{"compound": "B3 aluminum phosphide", "system": "point defect Ru_Al, +1 charge state, 1 × 10²⁰ defects per cm³, excluding phonon scattering by free carriers", "method": "PBEsol (partly with r²SCAN force constants) + T-matrix and Boltzmann transport", "remark": "the same calculation in r2SCAN missed its lab check on dopants that give free carriers; the defect's scattering is probably a little low", "relative decrease in lattice thermal conductivity κL at 300 K [%]": 50, "increase in thermal resistivity at 300 K [m K/kW]": 12}
{"compound": "gallium nitride", "system": "point defect Au_Ga, -2 charge state, 1 × 10²⁰ defects per cm³, excluding scattering by free carriers, isotropic average", "method": "r²SCAN + T-matrix and Boltzmann transport", "remark": "this method missed its lab check on dopants that give free carriers; the defect's scattering is probably a little low", "relative decrease in lattice thermal conductivity κL at 300 K [%]": 71, "increase in thermal resistivity at 300 K [m K/kW]": 10}
{"compound": "indium nitride", "system": "point defect Mo_In, +3 charge state, 1 × 10²⁰ defects per cm³, excluding scattering by free carriers, isotropic average", "method": "r²SCAN + T-matrix and Boltzmann transport", "remark": "this method missed its lab check on dopants that give free carriers; the defect's scattering is probably a little low; the change in the bonds probably reaches beyond the atoms calculated", "relative decrease in lattice thermal conductivity κL at 300 K [%]": 55, "increase in thermal resistivity at 300 K [m K/kW]": 10}
{"compound": "indium gallium zinc oxide", "space_group": "R3m", "system": "point defect Gd_Zn, ordered host, defect charge +1, defect density 1E20/cm³, carrier scattering of phonons omitted, direction-averaged", "method": "r²SCAN + T-matrix and Boltzmann transport", "remark": "this method missed its lab check on dopants that give free carriers; the defect's scattering is probably a little low; the real, disordered material conducts heat much less well; probably a little high, from the phonon mesh", "relative decrease in lattice thermal conductivity κL at 300 K [%]": 33, "increase in thermal resistivity at 300 K [m K/kW]": 21}